Computed values

methylated a-SiO₂ (SiOCH model) with 2.8 Si-CH₃ and 1.4 OH per nm², reaction MoF6 → MoF5* + F* (opening one of the surface's Si-O bonds), A = 1.45 nm² per cell
functional: HSE06-D3(BJ)//r2SCAN+rVV10
remark: r2SCAN+rVV10 missed its lab check on barriers; one patch of a glass that a learned potential made; the slab may have a lower form
reaction barrier from the adsorbed state: 1.10 eV
TS energy relative to separated reactants: 0.54 eV

stepped Si(001)-(2×1) with rebonded SB steps, H-terminated except at the reaction site, reaction AsH2C(CH3)3(g) → AsHC(CH3)3* + H* (dissociative adsorption) at two neighbouring rebonded atoms at a step's foot (bare Si and bare Si), A = 4.73 nm² per surface cell
functional: RPBE//r2SCAN+rVV10
remark: r2SCAN+rVV10 missed its lab check on barriers; a lower path may exist
energy barrier measured from the adsorbed state: 0.09 eV
transition state energy with respect to the isolated reactants: -0.36 eV
energy barrier of the reverse step: 1.61 eV